Calculated properties

[B2GP-PLYP-D3(BJ)//ωB97X-D3(BJ)] gaseous Zr(OiPr)4, name: tetraisopropoxozirconium (remark: not checked against measurements): vertical ionization energy = 9.17 eV, adiabatic ionization energy = 8.64 eV
[CCSD(T)//ωB97X-D3(BJ)] gaseous BEtCl, name: chloro(ethyl)boron (remark: not checked against measurements): vertical ionization energy = 7.87 eV, vertical electron affinity = 0.18 eV, adiabatic electron affinity = 0.78 eV, anion vertical detachment energy = 1.25 eV
[ωB97M-V//ωB97X-D3(BJ)] gaseous Rh(hfac)(cod), name: (1,5-cyclooctadiene)(hexafluoroacetylacetonato)rhodium (remark: not checked against measurements): vertical ionization energy = 7.76 eV, adiabatic ionization energy = 7.50 eV, vertical electron affinity = 0.94 eV, adiabatic electron affinity = 1.42 eV, anion vertical detachment energy = 1.78 eV
[ωB97M-V//ωB97X-D3(BJ)] gaseous As(SiH3)3, name: tris(silyl)arsine (remark: not checked against measurements): vertical ionization energy = 9.27 eV, adiabatic ionization energy = 8.10 eV, adiabatic electron affinity = 0.00 eV, anion vertical detachment energy = 1.53 eV
[r2SCAN-D4//ωB97X-D3(BJ)] gaseous MoCl5(OMe2), name: pentachloro(dimethyl ether)molybdenum (remark: not checked against measurements): vertical ionization energy = 8.32 eV, adiabatic ionization energy = 8.29 eV, vertical electron affinity = 3.23 eV, adiabatic electron affinity = 3.59 eV, anion vertical detachment energy = 3.64 eV
[r2SCAN-D4//ωB97X-D3(BJ)] gaseous BeCl, name: beryllium monochloride (remark: not checked against measurements): vertical ionization energy = 8.85 eV, adiabatic ionization energy = 8.77 eV, vertical electron affinity = 0.85 eV, adiabatic electron affinity = 0.95 eV, anion vertical detachment energy = 1.07 eV
[ωB97M-V//ωB97X-D3(BJ)] gaseous TiCp2Me, name: bis(cyclopentadienyl)(methyl)titanium (remark: not checked against measurements): vertical ionization energy = 6.41 eV, adiabatic ionization energy = 6.38 eV, vertical electron affinity = 0.11 eV, adiabatic electron affinity = 0.37 eV, anion vertical detachment energy = 0.39 eV
[PBE0-D3(BJ)//ωB97X-D3(BJ)] gaseous TiCp(NH2), name: amido(cyclopentadienyl)titanium (remark: not checked against measurements): vertical ionization energy = 6.07 eV, adiabatic ionization energy = 5.98 eV
[ωB97M-V//ωB97X-D3(BJ)] gaseous Al(O)Me, name: methyloxoaluminium (remark: not checked against measurements): vertical ionization energy = 9.43 eV, adiabatic ionization energy = 9.16 eV, vertical electron affinity = 0.21 eV, adiabatic electron affinity = 0.74 eV, anion vertical detachment energy = 1.41 eV
[r2SCAN-D4//ωB97X-D3(BJ)] gaseous TaH2, name: tantalum dihydride (remark: not checked against measurements; a ground state's spin is unsure): vertical ionization energy = 7.59 eV, adiabatic ionization energy = 7.48 eV, adiabatic electron affinity = 0.77 eV
[ωB97M-V//ωB97X-D3(BJ)] gaseous Si(CF3)Cl2, name: dichloro(trifluoromethyl)silicon (remark: not checked against measurements): vertical ionization energy = 9.28 eV, adiabatic ionization energy = 8.13 eV, vertical electron affinity = 2.17 eV, anion vertical detachment energy = 3.86 eV
[r2SCAN-D4//ωB97X-D3(BJ)] gaseous BF3(NHMe2), name: (dimethylamine)trifluoroboron (remark: not checked against measurements): vertical ionization energy = 11.45 eV, adiabatic ionization energy (the cation is in loosely held pieces) = 8.94 eV
[r2SCAN-D4//ωB97X-D3(BJ)] gaseous CHF2I, name: difluoroiodomethane (remark: this method's mean absolute error is over its lab check's limit): vertical ionization energy = 10.08 eV
[ωB97M-V//ωB97X-D3(BJ)] gaseous ScCl2(OiPr), name: dichloro(isopropoxo)scandium (remark: not checked against measurements): vertical ionization energy = 10.53 eV, adiabatic ionization energy = 9.70 eV, vertical electron affinity = 0.94 eV, adiabatic electron affinity = 1.24 eV, anion vertical detachment energy = 1.48 eV
[CCSD(T)//ωB97X-D3(BJ)] gaseous Li(Me-amd), name: (N,N'-dimethylacetamidinato)lithium (remark: not checked against measurements): vertical ionization energy = 6.83 eV, adiabatic ionization energy = 6.58 eV
[CCSD(T)//ωB97X-D3(BJ)] gaseous SeHF, name: fluorohydridoselenium (remark: not checked against measurements): vertical ionization energy = 9.95 eV, adiabatic ionization energy = 9.86 eV, vertical electron affinity = 0.08 eV, anion vertical detachment energy = 2.46 eV
[PBE0-D3(BJ)//ωB97X-D3(BJ)] gaseous Nb(vinyl)F4, name: tetrafluoro(vinyl)niobium (remark: not checked against measurements): vertical ionization energy = 11.03 eV, adiabatic ionization energy = 9.64 eV, vertical electron affinity = 1.09 eV, adiabatic electron affinity = 1.72 eV, anion vertical detachment energy = 2.26 eV
[CCSD(T)//ωB97X-D3(BJ)] gaseous GaH2(OH), name: dihydrido(hydroxo)gallium (remark: not checked against measurements): vertical ionization energy = 11.35 eV, adiabatic ionization energy = 10.59 eV, adiabatic electron affinity = 0.12 eV, anion vertical detachment energy = 0.94 eV
[r2SCAN-D4//ωB97X-D3(BJ)] gaseous WO(OH)2, name: dihydroxooxotungsten (remark: not checked against measurements): vertical ionization energy = 7.79 eV, adiabatic ionization energy = 7.64 eV, vertical electron affinity = 0.15 eV, adiabatic electron affinity = 0.86 eV, anion vertical detachment energy = 1.33 eV
[PBE0-D3(BJ)//ωB97X-D3(BJ)] gaseous AlH2Ph, name: dihydrido(phenyl)aluminium (remark: not checked against measurements): vertical ionization energy = 9.19 eV, adiabatic ionization energy = 8.82 eV, vertical electron affinity = 0.36 eV, adiabatic electron affinity = 0.55 eV, anion vertical detachment energy = 1.14 eV
[ωB97M-V//ωB97X-D3(BJ)] gaseous VCp, name: (cyclopentadienyl)vanadium: vertical ionization energy = 5.58 eV, adiabatic ionization energy = 5.54 eV
[r2SCAN-D4//ωB97X-D3(BJ)] gaseous InCl2(dmae), name: dichloro(2-dimethylaminoethoxo)indium (remark: not checked against measurements): vertical ionization energy = 9.12 eV, adiabatic ionization energy (the cation is rearranged) = 8.30 eV, adiabatic electron affinity = 1.34 eV, anion vertical detachment energy = 2.44 eV
[ωB97M-V//ωB97X-D3(BJ)] gaseous SiF(OH), name: fluoro(hydroxo)silicon (remark: not checked against measurements): vertical ionization energy = 10.53 eV, adiabatic ionization energy = 9.92 eV
[PBE0-D3(BJ)//ωB97X-D3(BJ)] gaseous Ru(C2H4)(CO)4, name: tetracarbonyl(ethylene)ruthenium (remark: not checked against measurements): vertical ionization energy = 8.38 eV, adiabatic ionization energy = 7.52 eV, adiabatic electron affinity = 0.67 eV, anion vertical detachment energy = 1.85 eV